Simulation summary

formula & symmetry & method & remark & E_mix (ref. YSi2 and YSn2, both I41/amd) [meV atom⁻¹] \\
\hline
yttrium tin silicide (YSnSi) & Fdd2, No. 43 & DFT-r2SCAN & doubtful: it includes the strain energy of another functional's geometry & 84.54 \\